Formula	Case	Functional	Remark	Result
bare rutile GeO2(110) with atomic Cl adsorbed	θ = 0.93 nm⁻²	rev-vdW-DF2//r²SCAN+rVV10	not checked against measurements; depends on the slab's thickness	adsorption energy (negative if bound) -1.20 eV; adsorption energy (against half a free Cl2 molecule) 0.21 eV
unsupported (0001) nanosheet of 2 cation layers taken from the wurtzite polymorph of GaN (P6_3mc)	2×2 cell, with 1 × (N³⁻ added on the positive face and N³⁻ taken off on the negative face) per 35 Å² cell, faces named by its polarization as cut	LDA on r²SCAN+rVV10 geometries	not checked against measurements; the film left that phase as it relaxed, and what it became depends on the search; the phase may yet survive in DFT	excess energy per surface area (mean of both faces, relative to the crystal) 2.448 J/m²; energy relative to the bulk wurtzite (P63mc) phase 1341.9 meV per cation; vacuum level at the polarization's positive face minus that at its negative face -0.35 eV
adlayer of PtCp on Si-terminated PtSi(011) (axes b < a < c)	slab area 1.58 × 10⁻¹⁴ cm² per cell	rev-vdW-DF2	the surface itself rearranges	work function (3.8 per nm²) 4.51 eV; mean Bader charge per adsorbate (3.8 per nm²) -0.89 e; work function (4.4 per nm²) 4.20 eV; mean Bader charge per adsorbate (4.4 per nm²) -0.66 e
(101) surface of α-cristobalite SiO2 bearing 2.4 trimethylsiloxy and 2.4 OH groups per square nanometer	O atom (bonded to O and Si of the surface; accepting an H bond from O) of adsorbed atomic O, θ = 0.61 nm⁻²	HSE06 ΔSCF on r²SCAN+rVV10 geometries	not checked against measurements; one of several forms of this termination; at best metastable, as a reacted form is lower; a bond of the surface opens; less sure, as electrons probably drifted into a level that the hole pulls down	core-level O 1s binding-energy shift (relative to O bonded to 2 H in gaseous H2O) -1.40 eV
amorphous indium zinc oxide with an atomic In:Zn ratio of 1:1	In atom (bonded to 5 O; 2.92 Å from the defect) at interstitial H (charge +1; as a hydroxyl; nearest metals Zn at 2.2 Å, Zn at 2.3 Å, In at 2.4 Å, Zn at 2.8 Å and In at 2.9 Å)	DFT (r2SCAN)	such values missed their lab check, which had only other elements; a learned potential made the glass	quadrupole coupling C_Q of ¹¹⁵In 99 MHz; field-gradient asymmetry η 0.89
hydroxylated monoclinic ZrO2(-111), with 4.5 bridging OH per nm²	reaction [C6H6N]* + Hf(NMe2)4 → NMe2* + [C6H6N]Hf(NMe2)3* (Hf(NMe2)4 = tetrakis(dimethylamido)hafnium) at a full inhibitor layer of aniline (bound by aniline + OH* → C6H6N* + H2O; 2.3 per nm²), 1.33 nm² cell, gas at 10 Pa	transition-state theory on r²SCAN+rVV10	not checked against measurements; from a constrained structure, not a true saddle; in the adsorbed product the ligand only bridges to the surface; the product can fall back, so it assumes a further step that takes 1 s; the top may be a constrained point on the way into the layer; with estimated vibrations	log10 of the net rate per site in s⁻¹, ignoring competing reactions (150 °C) -12.9; log10 of the net rate per site in s⁻¹, ignoring competing reactions (250 °C) -14.5; log10 of the net rate per site in s⁻¹, ignoring competing reactions (350 °C) -15.6
Ga2O3 in the amorphous state	O atom (bonded to 3 Ga; 3.64 Å from the defect) at an O vacancy (charge +2; the missing O was bonded to 3 Ga; nearest metals Ga at 2.6 Å, Ga at 2.8 Å, Ga at 2.8 Å, Ga at 3.0 Å and Ga at 3.2 Å)	DFT (r2SCAN)	not checked against measurements; a learned potential made the glass; without the cell's charged background, about 0.2 eV higher per unit of positive charge; with the core hole its sign may differ	initial-state O 1s binding-energy shift (relative to its element's mean in the defect-free film) -0.42 eV; initial-state O 1s binding-energy shift (relative to the same atom without the defect) 0.00 eV
free-standing (011) slab of polar orthorhombic (Pca21) HfO2 with 10 cation layers	polar axis along c, clean surfaces	r²SCAN+rVV10	not checked against measurements	energy of the crystal that it was cut from relative to the bulk monoclinic (P21/c) phase 44.8 meV per cation
clean Ge(100)-p(2×2) surface with asymmetric dimers	O atom (bonded to C, and to Ge of the surface) of intact adsorbed acetic acid, θ = 0.78 nm⁻²	HSE06 ΔSCF on r²SCAN+rVV10 geometries	less sure, as electrons probably drifted into a level that the hole pulls down	core-level O 1s binding energy (from the vacuum level of the adsorbate-free surface, calibrated to one measured line) 538.08 eV
gaseous Bi(OtBu)	name: (tert-butoxo)bismuth	ωB97M-V without VV10//ωB97X-D3(BJ)	-	dipole moment 1.45 D
CeMg2Si2-type BaPd2As2	r2SCAN-relaxed structure	r²SCAN + SOC + Boltzmann transport with a constant mean free path	not checked against measurements	transverse orbital magnetoresistance Δρ/ρ (averaged over three axes, with field times mean free path at 100 T nm) 0.68 %; transverse orbital magnetoresistance Δρ/ρ (averaged over three axes, with field times mean free path at 1000 T nm) 17 %; longitudinal orbital magnetoresistance Δρ/ρ (averaged over three axes, with field times mean free path at 100 T nm) 0.15 %; longitudinal orbital magnetoresistance Δρ/ρ (averaged over three axes, with field times mean free path at 1000 T nm) 3.0 %
gas-phase dissociative ionization e⁻ + InH2(hmds) → InH(hmds) + H⁺ + 2 e⁻	hmds: bis(trimethylsilyl)amido	PBE0-D3(BJ)//ωB97X-D3(BJ)	not checked against measurements	thermochemical threshold energy at 0 K 16.47 eV
N-covered Ir(211) surface (atomic N adlayer)	slab area 1.09 × 10⁻¹⁴ cm² per cell	r²SCAN+rVV10//rev-vdW-DF2	the surface itself rearranges	mean formation energy per adsorbate (11.0 per nm², against N2(g)) 0.15 eV; mean formation energy per adsorbate (13.7 per nm², against N2(g)) 0.46 eV; mean formation energy per adsorbate (16.4 per nm², against N2(g)) 0.71 eV; mean formation energy per adsorbate (17.4 per nm², against N2(g)) 0.77 eV
wz-AlN:Ca,Ti with 8.33% Ca and 8.33% Ti as percentages of all cation sites	(0001) layer biaxially strained by -1%, one quasi-random Al40Ca4Ti4N48 structure, one polar domain	r²SCAN+rVV10	-	clamped-ion piezoelectric constant e33 -0.55 C/m²; internal-strain part of the piezoelectric constant e33 2.00 C/m²; clamped-ion elastic constant C33 438 GPa
an O vacancy in amorphous In-Ga-Zn oxide (In:Ga:Zn = 4:2:3)	168-atom sample no. 4	HSE06 (relaxed in HSE06)	a learned potential made the glass; not checked against measurements	long-range migration barrier from the deepest site (charge +2) 1.31 eV
F atom elimination from GeF3Cl upon gas-phase electron capture to leave the GeF2Cl⁻ anion	-	r²SCAN-D4//ωB97X-D3(BJ)	not checked against measurements	thermochemical threshold energy at 0 K 1.46 eV
InGaZnO4 (R3m) with Ta on 6.25% of the Ga sites (7.7×10²⁰ cm⁻³)	crystal with Ga and Zn in separate layers, periodic array of neutral dopants, at the undoped r2SCAN lattice, no spin-orbit coupling	LAK on r²SCAN geometries	not checked against measurements	mean energy of the lowest Ta d level in the conduction band (above the valence band edge) 4.03 eV; bottom of the lowest Ta d level in the conduction band (above the valence band edge) 3.99 eV; top of the lowest Ta d level in the conduction band (above the valence band edge) 4.16 eV; filling of the lowest Ta d level in the conduction band 0.0 %; share on Ta of the lowest Ta d level in the conduction band 67 %
amorphous In-Ga-Zn oxide (In:Ga:Zn = 2:1:2)	Ga atom (bonded to 4 O; 2.76 Å from the defect) at an O vacancy holding two H (charge +2; as one H on metal and a hydroxyl; the missing O was bonded to 1 In, 1 Ga and 2 Zn; nearest metals Zn at 1.8 Å, Zn at 2.0 Å, Ga at 2.2 Å, In at 2.9 Å and Zn at 3.3 Å)	DFT (r2SCAN)	not checked against measurements; a learned potential made the glass; without the cell's charged background, about 0.2 eV higher per unit of positive charge; with the core hole its sign may differ	initial-state Ga 1s binding-energy shift (relative to its element's mean in the defect-free film) 0.17 eV; initial-state Ga 1s binding-energy shift (relative to the same atom without the defect) 0.05 eV
the gas-phase dissociation TeHCl⁺ → TeCl⁺ + H	-	ωB97M-V//ωB97X-D3(BJ)	not checked against measurements	dissociation energy at 0 K 2.52 eV
amorphous TiO2 with 4.1 OH per nm²	full inhibitor layer of butylphosphonic acid (bound by BuPO3H2 + OH* → PC4H10O3* + H2O), 1.46 nm² cell, 3.4 molecules per nm²	rev-vdW-DF2//r²SCAN+rVV10	r2SCAN+rVV10 missed its lab check on layers' densities and losses; one patch of a glass that a learned potential made	mean reaction energy per molecule -1.15 eV; reaction energy of putting back the most weakly held molecule -0.88 eV
monoclinic HfO2(001) on amorphous SiO2	Si atom (bonded to 1 H at 1.44 Å and 3 O at 1.60 to 1.65 Å; bonded to the added H; 3.1 Å into the amorphous SiO2 from the interface) at interstitial H (charge -1; 2.3 Å into the amorphous SiO2 from the interface) in a stack	PBEsol ΔSCF on HSE06 geometries	atoms' shifts narrowly missed their lab check; one small model of the interface; includes a wider rearrangement of the stack; atoms move off their sites; the frozen core made Si's shifts 12% too large in test molecules	core-level Si 2p binding-energy shift (relative to the mean line inside the amorphous SiO2 without the defect) -1.50 eV; initial-state part of the Si 2p shift (relative to the mean line inside the amorphous SiO2 without the defect) -1.26 eV; final-state (screening) part of the Si 2p shift (relative to the mean line inside the amorphous SiO2 without the defect) -0.24 eV
Ge(SiH3)(OH)2–SiH3 + H2O (aqueous Ge–Si cleavage assisted by NH3, SiGe cluster model)	extra explicit waters: 3, etchant: 1 M, mechanism: direct (no adduct), path: alternative to the lowest found	LC-ωPBE-D3(BJ)/SMD//B3LYP-D4	this method missed its lab check; ωB97M-V's barriers for Ge and SiGe are far above those from measured etch rates	Gibbs energy barrier at 25 °C (largest rise from the reactants or any minimum reached first) 117.7 kJ/mol
isolated neutral N–In atom pair	lowest-lying state found, classical elastic scattering, repulsive part of the interaction, vs. relative kinetic energy	scalar-relativistic PBE0	not checked against measurements	momentum-transfer cross section (at 100 eV) 2.79 Å²; momentum-transfer cross section (at 300 eV) 1.63 Å²; momentum-transfer cross section (at 1000 eV) 0.811 Å²; momentum-transfer cross section (at 3000 eV) 0.362 Å²
the reaction CH3C(CH2)C(CH2)(CH3)O* → dmbd* + O* on Ru(10-11)	dmbd: 2,3-dimethylbutadiene	rev-vdW-DF2	not checked against measurements	reaction energy (each species adsorbed separately) -1.16 eV
Mg-substituted m-phase HfO2 (P21/c) with a Mg cation fraction of 3.12% and a compensating O-vacancy fraction of 1.56%	epitaxial constraint: polar phase (001), biaxial strain +2%, orientation of lowest energy for this phase, 1 SQS, Hf31MgO63	r²SCAN+rVV10	-	mean Bader charge of Mg 1.77 e; mean Bader charge of Hf 2.72 e; mean Bader charge of O -1.37 e
gaseous AlOCl⁻	doublet, anion of: chlorooxoaluminium	ωB97X-D3(BJ)	-	Hirshfeld charge on the Al atom 0.10 e; Hirshfeld charge on the O atom -0.72 e; Hirshfeld charge on the Cl atom -0.38 e; Hirshfeld spin population on the Al atom 0.73; Hirshfeld spin population on the O atom 0.16; Hirshfeld spin population on the Cl atom 0.11
gaseous Fe(C2H4)(CO)4	name: tetracarbonyl(ethylene)iron	binary-encounter-Bethe (BEB) theory on Hartree-Fock orbitals with an ωB97M-V threshold	not checked against measurements; its ionization threshold is unsure; Hartree-Fock's electronic state may differ from DFT's	electron-impact ionization rate coefficient (Maxwellian electrons, kT = 2 eV) 3.5e-16 m³/s; electron-impact ionization rate coefficient (Maxwellian electrons, kT = 3 eV) 2.4e-15 m³/s; electron-impact ionization rate coefficient (Maxwellian electrons, kT = 5 eV) 1.6e-14 m³/s; electron-impact ionization rate coefficient (Maxwellian electrons, kT = 10 eV) 9.2e-14 m³/s
gas-phase reaction HfCp2Cl2 + HF → HfCpFCl2 + CpH	-	ωB97M-V//PBE0-D3(BJ)	not checked against measurements	reaction enthalpy at 298 K -29.8 kJ/mol; Gibbs energy of reaction at 298 K and 1 bar -46 kJ/mol; Gibbs energy of reaction at 500 K and 1 bar -56 kJ/mol; Gibbs energy of reaction at 700 K and 1 bar -66 kJ/mol
CHF3 on clean Mo(110)	intact molecule, surface coverage 0.89 nm^-2	r²SCAN+rVV10	this method missed its lab check	adsorption energy (negative if bound) -0.27 eV
unpassivated Cu(111) surface	reaction MoCl4* → MoCl3* + Cl* (further dissociation; following MoCl5 → MoCl4* + Cl*; the grafted Mo is bonded to three Cu of the surface), slab model with a 0.88 nm² lateral cell	transition-state theory on r²SCAN+rVV10	not checked against measurements; a lower path may exist; the saddle may be that of another motion	log10 of the rate constant of crossing the barrier in s⁻¹ (100 °C) 5.8; log10 of the rate constant of crossing the barrier in s⁻¹ (200 °C) 7.3; log10 of the rate constant of crossing the barrier in s⁻¹ (300 °C) 8.3; log10 of the rate constant of crossing the barrier in s⁻¹ (400 °C) 9.0
amorphous indium gallium zinc oxide with an atomic ratio of In:Ga:Zn = 1:3:6	O atom (bonded to 1 Ga and 2 Zn at 1.86 to 1.99 Å), no defects, quench #2	r²SCAN with semicore states	such values missed their lab check; a learned potential made the glass	quadrupole coupling C_Q of ¹⁷O 4.26 MHz
5-layer stack of MoS2 in AbA BcB CaC BcB CaC stacking	site order: bottom to top, uppercase = anion	DFT (LDA)	not checked against measurements	spacing between the facing atomic planes of layers 1 and 2 (from the bottom) 2.889 Å; spacing between the facing atomic planes of layers 2 and 3 (from the bottom) 2.898 Å; spacing between the facing atomic planes of layers 3 and 4 (from the bottom) 2.900 Å; spacing between the facing atomic planes of layers 4 and 5 (from the bottom) 2.891 Å